Simulation summary

Crystal	Symmetry	Case	Method	Remark	Result
InCsBr$_{2}$	R-3m, rhombohedral	-	r2SCAN meta-GGA	-	unit-cell edge length a 4.955 angstrom; lattice parameter c 23.92 angstrom; volumetric mass density 3.991 g cm⁻³; average nearest-neighbor distance 3.432 angstrom
FeN$_{4}$	P-1, triclinic	-3% biaxial strain in the (001) plane	r2SCAN meta-GGA	-	unit-cell edge length a 2.871 angstrom; unit-cell edge length b 3.634 angstrom; lattice parameter c 3.818 angstrom; volumetric mass density 5.215 g cm⁻³; average nearest-neighbor distance 1.431 angstrom; smallest first-neighbour distance of nitrogen 1.310 angstrom
Ba2Y2O5	C2/m	-	GGA-PBEsol	-	unit-cell edge length a 12.24 angstrom; unit-cell edge length b 4.251 angstrom; lattice parameter c 7.039 angstrom; volumetric mass density 5.797 g cm⁻³; average nearest-neighbor distance 2.333 angstrom; conventional unit-cell parameter β 123.6 °
AuCs$_{2}$As	Cmcm, orthorhombic	-	r2SCAN meta-GGA	-	unit-cell edge length a 11.14 angstrom; unit-cell edge length b 7.818 angstrom; lattice parameter c 6.797 angstrom; volumetric mass density 6.035 g cm⁻³; average nearest-neighbor distance 3.099 angstrom
YGeS	P4/nmm, tetragonal	-	GGA-PBEsol	-	unit-cell edge length a 3.735 angstrom; lattice parameter c 8.682 angstrom; volumetric mass density 5.308 g cm⁻³; average nearest-neighbor distance 2.700 angstrom
Al$_{2}$InPSb$_{2}$	Cm, monoclinic	-	r2SCAN meta-GGA	doubtful: a label or description may not fit the structure that was computed	unit-cell edge length a 7.414 angstrom; unit-cell edge length b 4.283 angstrom
ZrSi$_{2}$CGe$_{2}$	Imm2, orthorhombic	-	r2SCAN meta-GGA	-	unit-cell edge length a 3.186 angstrom; unit-cell edge length b 3.884 angstrom; lattice parameter c 18.15 angstrom; volumetric mass density 4.504 g cm⁻³; average nearest-neighbor distance 2.182 angstrom; smallest first-neighbour distance of germanium 2.379 angstrom
ScRbTe$_{2}$	P6$_{3}$/mmc, hexagonal	-0.8% biaxial strain in the (0001) plane	r2SCAN meta-GGA	-	unit-cell edge length a 4.292 angstrom; lattice parameter c 17.00 angstrom; volumetric mass density 4.720 g cm⁻³; average nearest-neighbor distance 3.124 angstrom; smallest first-neighbour distance of scandium 2.960 angstrom; maximum distance from Sc to its first-shell neighbors 2.960 angstrom
AlRuBiLaO$_{6}$	R3, rhombohedral	at 3 GPa	r2SCAN meta-GGA	-	unit-cell edge length a 5.565 angstrom; lattice parameter c 12.87 angstrom; volumetric mass density 8.254 g cm⁻³; average nearest-neighbor distance 2.009 angstrom; volume change -1.594 %
Au$_{2}$Pd$_{3}$Zr	Cmmm, orthorhombic	+1% biaxial strain in the (001) plane	r2SCAN meta-GGA	-	unit-cell edge length a 4.126 angstrom; unit-cell edge length b 12.51 angstrom; lattice parameter c 3.879 angstrom; volumetric mass density 13.35 g cm⁻³; average nearest-neighbor distance 2.817 angstrom; smallest first-neighbour distance of palladium 2.812 angstrom
GaAgMg$_{2}$Se$_{4}$	I-42m, tetragonal	-	r2SCAN meta-GGA	-	unit-cell edge length a 6.011 angstrom; lattice parameter c 11.33 angstrom; volumetric mass density 4.398 g cm⁻³; average nearest-neighbor distance 2.486 angstrom; smallest first-neighbour distance of magnesium 2.570 angstrom; maximum distance from Mg to its first-shell neighbors 2.570 angstrom
Ca$_{2}$PF	Pmmn, orthorhombic	-	r2SCAN meta-GGA	-	unit-cell edge length a 3.885 angstrom; unit-cell edge length b 4.277 angstrom; lattice parameter c 10.21 angstrom; volumetric mass density 2.548 g cm⁻³; average nearest-neighbor distance 2.611 angstrom; average distance d$_{avg}$ from P to the 7 nearest atoms 2.938 angstrom